LAK ΔSCF on r2SCAN geometries run on indium zinc oxide (amorphous, 1 In per 2 Zn), O atom (of a hydroxyl; neighbours Zn at 1.92 Å (which has 4 O), Zn at 2.04 Å (4 O), In at 2.35 Å (6 O); H at 1.000 Å; 1.0 Å from the defect) at interstitial H (charge -1; as a hydroxyl; nearest metals Zn at 2.3 Å, Zn at 2.4 Å, In at 2.8 Å, Zn at 3.0 Å and In at 3.0 Å) (remark: a learned potential made the glass; it may ionize in a larger cell; metals trap two of the electrons, and in HSE06 such forms are almost never as stable as charge +1; without the cell's charged background, about 0.2 eV higher per unit of positive charge) finished: core-level O 1s binding-energy shift (relative to its element's mean in the defect-free film) = 1.46 eV
LAK ΔSCF on r2SCAN geometries run on amorphous Al2O3 film with W(110) top and bottom electrodes and 6.2 × 10¹⁴ cm⁻² of extra oxygen, O atom (bonded to 3 Al at 1.78 to 1.92 Å; 2.5 Å from the defect's centre; 3.7 Å into the amorphous Al2O3 from the electrode's outer plane) at an O vacancy (1.4 Å outside the electrode's outer plane) in a stack (remark: atoms' shifts narrowly missed their lab check; one small model of the interface; the stack has a lower, rebuilt form) finished: core-level O 1s binding-energy shift (relative to the same atom without the defect) = -0.21 eV
LAK ΔSCF on r2SCAN geometries run on TiN(001)–amorphous Al2O3–TiN(001) junction, O atom (bonded to 3 Al at 1.73 to 1.82 Å; 2.7 Å from the defect's centre; 3.8 Å into the amorphous Al2O3 from the electrode's outer plane) at interstitial O (1.9 Å into the amorphous Al2O3 from the electrode's outer plane) in a stack (remark: atoms' shifts narrowly missed their lab check; one small model of the interface; the stack has a lower, rebuilt form; includes a wider rearrangement of the stack) finished: core-level O 1s binding-energy shift (relative to the same atom without the defect) = -0.42 eV
r2SCAN ΔSCF run on indium zinc oxide (amorphous, 2 In per 1 Zn), O atom (neighbours Zn at 1.91 Å (which has 5 O), Zn at 1.96 Å (4 O), In at 2.12 Å (5 O); 2.52 Å from the defect) at interstitial H (charge -1; as H on metal; nearest metals Zn at 1.8 Å, In at 1.9 Å, Zn at 2.3 Å, Zn at 2.9 Å and In at 3.5 Å) (remark: not checked against measurements; a learned potential made the glass; usually not the lowest form at this charge; without the cell's charged background, about 0.2 eV higher per unit of positive charge) finished: core-level O 1s binding-energy shift (relative to its element's mean in the defect-free film) = -0.43 eV
LAK ΔSCF on r2SCAN geometries run on gallium zinc oxide (amorphous, 1 Ga per 2 Zn), O atom (neighbours Ga at 1.85 Å (which has 4 O), Ga at 1.88 Å (4 O), Zn at 1.97 Å (4 O); 2.4 Å from the defect) at interstitial H (charge -1; as H on metal; nearest metals Zn at 1.6 Å, Zn at 2.0 Å, Zn at 2.4 Å, Ga at 2.5 Å and Ga at 2.9 Å) (remark: not checked against measurements; a learned potential made the glass; usually not the lowest form at this charge; includes a lasting rearrangement of the glass; without the cell's charged background, about 0.2 eV higher per unit of positive charge) finished: core-level O 1s binding-energy shift (relative to its element's mean in the defect-free film) = -0.16 eV
PBEsol ΔSCF on HSE06 geometries run on monoclinic HfO2(001)/amorphous SiO2 stack, O atom (bonded to 2 Si at 1.70 to 1.71 Å and 1 Hf at 2.43 Å; 1.6 Å from the defect's centre; 0.5 Å into the amorphous SiO2 from the interface) at an O vacancy (charge +2; 0.6 Å into the amorphous SiO2 from the interface) in a stack (remark: atoms' shifts narrowly missed their lab check; one small model of the interface; atoms move off their sites) finished: core-level O 1s binding-energy shift (relative to the same atom without the defect) = 2.56 eV, initial-state part of the O 1s shift (relative to the same atom without the defect) = 2.29 eV, final-state (screening) part of the O 1s shift (relative to the same atom without the defect) = 0.27 eV
r2SCAN ΔSCF on r2SCAN+rVV10 geometries run on F-terminated monoclinic HfO2(001) (7.6 bridging F/nm²), O atom (bonded to 2 H, and to Hf of the surface; donating an H bond to O) of intact adsorbed H2O, coverage 0.95 per nm² (remark: not checked against measurements; one of several forms of this termination; the surface is metastable, as it has a lower form) finished: core-level O 1s binding-energy shift (relative to O bonded to 2 H in gaseous H2O) = 0.15 eV, initial-state part of the O 1s shift (relative to O bonded to 2 H in gaseous H2O) = 2.31 eV, final-state (screening) part of the O 1s shift (relative to O bonded to 2 H in gaseous H2O) = -2.16 eV
HSE06 ΔSCF run on amorphous HfO2 on amorphous In2O3, O atom (bonded to 1 Hf at 2.09 Å and 3 In at 2.22 to 2.39 Å; 2.3 Å from the defect's centre; 2.1 Å into the amorphous In2O3 from the interface) at an O vacancy (charge +2; 2.6 Å into the amorphous In2O3 from the interface) in a stack (remark: atoms' shifts narrowly missed their lab check; one small model of the interface; includes a wider rearrangement of the stack) finished: core-level O 1s binding-energy shift (relative to the same atom without the defect) = 0.34 eV